Sb2Se2Te in R-3m, -1% uniaxial strain along [1-100]; HSE06@PBE; calculated electronic band gap: 0.44 eV
In2AlAs2Sb in P3m1; DFT-PBE (remark: doubtful); elastic stiffness coefficient c44: 21.69 GPa; VRH Poisson's ratio: 0.344; hardness (Vickers, empirical estimate): 2.504 GPa; polycrystalline longitudinal sound velocity: 3.773 km/s; aggregate shear-wave velocity VS: 1.843 km/s; Debye temperature ΘD from the average sound velocity: 198.5 K
trigonal Ga3InSe4 in P3m1; SevenNet-0+D3(BJ) (machine-learned potential) (remark: without LO-TO splitting); highest-frequency Γ mode without LO–TO splitting: 275 cm⁻¹
RbLiCu2Br6 in I-4m2, at 1.5 GPa; r2SCAN+D3(BJ); N(E) within ~0.2 eV of EF: 0.203 states/eV per atom
trigonal Al4S2SeTe in P3m1, (0001)-plane biaxial strain: +1%; r2SCAN+D3(BJ); E(ε) − E(0): 1.822 meV/atom; mean biaxial stress (tension positive): 1.198 GPa
triclinic CrLa2MgO6 in P-1; DFT-r2SCAN; magnetic moment: 0.20 μB/atom
rhombohedral GeSi4Sn3 in R3m, (0001)-plane biaxial strain: -0.8%; DFT-PBEsol; a: 4.090 Å; length of lattice vector c: 41.36 Å; mass density: 4.498 g/cm³; nearest-neighbor distance averaged over all atoms: 2.481 Å; shortest Si–neighbor distance in the first coordination shell: 2.353 Å; largest Si–ligand distance in the first coordination shell: 2.585 Å
tetragonal AsIn2Sb in P-4m2; DFT-PBEsol; minimum optical phonon frequency ω_min at the Γ point (imaginary modes negative): 41.11 cm⁻¹
monoclinic Ga5N6Sc in Cm; GFN1-xTB (tight binding); bulk modulus K: 103 GPa
trigonal Cd2MgS2Se in P3m1; DFT-PBEsol; isotropic shear modulus μ (Hill approximation): 16.81 GPa; VRH Young's modulus: 45.93 GPa; elastic stiffness coefficient c11: 86.08 GPa; elastic stiffness coefficient c12: 46.29 GPa; elastic stiffness coefficient c13: 40.32 GPa
tetragonal CdPbS2 in P4/mmm; DFT (LDA); elastic stiffness coefficient c13: 28.39 GPa; elastic stiffness coefficient c33: 164.8 GPa; elastic stiffness coefficient c44: 22.34 GPa
T2-Al2C2Mg; DFT-HSE06; calculated lowest direct bandgap: 3.891 eV
germanium monosulfide, 2D sheet, at the lattice parameters of GeSe; PBE0@PBE; calculated lowest direct bandgap: 3.017 eV
cubic AlGe2O6Ta in Fm-3m; MACE-MPA-0 (machine-learned potential) (remark: without LO-TO splitting); highest-frequency Γ mode without LO–TO splitting: 863 cm⁻¹
hexagonal H3LuO3 in P63, (11-20)-plane biaxial strain: -1.5%; DFT-PBEsol; electron effective mass m*: 0.48 m_0
SnGeSe2 in Pmc21, -0.75% biaxial strain in the (001) plane; DFT (LDA); hole effective mass (harmonic mean over directions): 0.322 m_0